{"formula": "NaCl(100) on AlInN2(010) [wurtzite (10-10)], coincidence cell 2", "xc": "r2SCAN+rVV10", "ideal work of separation (W_sep) [J/m2]": 0.559, "d_min (film–substrate) [angstrom]": 2.45, "interface dipole (ID) [eV]": -0.697}
{"formula": "SnS(100) on hexagonal MoTe2(0001)", "xc": "r2SCAN+rVV10", "ideal work of separation (W_sep) [J/m2]": 0.391, "d_min (film–substrate) [angstrom]": 3.58, "interface dipole (ID) [eV]": -0.0521}
{"formula": "Bi2O2Se(103) on cubic CdS(110)", "xc": "r2SCAN+rVV10", "ideal work of separation (W_sep) [J/m2]": 0.750, "d_min (film–substrate) [angstrom]": 2.24, "interface dipole (ID) [eV]": -0.512}
{"formula": "InSb(100) on ScN(100)", "xc": "r2SCAN+rVV10", "ideal work of separation (W_sep) [J/m2]": 0.790, "d_min (film–substrate) [angstrom]": 2.26, "interface dipole (ID) [eV]": 1.02}
{"formula": "Te(10-10) on Sc2Se3(111)", "xc": "r2SCAN+rVV10", "ideal work of separation (W_sep) [J/m2]": 0.276, "d_min (film–substrate) [angstrom]": 3.08, "interface dipole (ID) [eV]": -0.669}
{"formula": "PtSi(100) on CuSbS2(001)", "xc": "r2SCAN+rVV10", "remark": "this method failed a lab check: work of separation", "ideal work of separation (W_sep) [J/m2]": 1.74}
{"formula": "NaF(100) on Ca4Al6O13(100)", "xc": "r2SCAN+rVV10", "ideal work of separation (W_sep) [J/m2]": 0.708, "d_min (film–substrate) [angstrom]": 1.81, "interface dipole (ID) [eV]": 0.810}
{"formula": "PrCd(110) on BP(110)", "xc": "r2SCAN+rVV10", "remark": "this method failed a lab check: work of separation", "ideal work of separation (W_sep) [J/m2]": 2.18}